alpha-aluminium oxide (space group R-3c, #167), Ge at the Al position adjacent to Zn at the Al position, energetically preferred configuration in each charge state by HSE06 (remark: the pair may not be bound; not checked against measurements) -> algebraically smallest eigenvalue of P_ij, the elastic dipole tensor, in the -2 charge state with E_F at the valence-band edge (positive if the crystal expands) 11.9 eV, second-largest principal value of the elastic dipole tensor P_ij at q = -2 with the Fermi level at the valence band edge (positive sign for expansion) 37.7 eV, P_1 in the -2 charge state for E_F = E_v (elastic dipole principal values ordered P_1 ≥ P_2 ≥ P_3, positive for dilatation of the crystal) 42.0 eV
o-hafnium dioxide (space group Pca2_1, #29), Al at the Hf position adjacent to Ta at the Hf position, energetically preferred configuration in each charge state by HSE06 (remark: the supercell may bias an open shell's anisotropy; not checked against measurements) -> algebraically smallest eigenvalue of P_ij, the elastic dipole tensor, in the +1 charge state with E_F at the valence-band edge (positive if the crystal expands) -12.7 eV, second-largest principal value of the elastic dipole tensor P_ij at q = +1 with the Fermi level at the valence band edge (positive sign for expansion) -9.1 eV, P_1 in the +1 charge state for E_F = E_v (elastic dipole principal values ordered P_1 ≥ P_2 ≥ P_3, positive for dilatation of the crystal) -2.5 eV
4H-silicon carbide, Ga at the Si position adjacent to S at the C position, energetically preferred configuration in each charge state by r2SCAN (remark: not checked against measurements) -> algebraically smallest eigenvalue of P_ij, the elastic dipole tensor, in the +1 charge state with E_F at the valence-band edge (positive if the crystal expands) 16.0 eV, second-largest principal value of the elastic dipole tensor P_ij at q = +1 with the Fermi level at the valence band edge (positive sign for expansion) 19.2 eV, P_1 in the +1 charge state for E_F = E_v (elastic dipole principal values ordered P_1 ≥ P_2 ≥ P_3, positive for dilatation of the crystal) 21.3 eV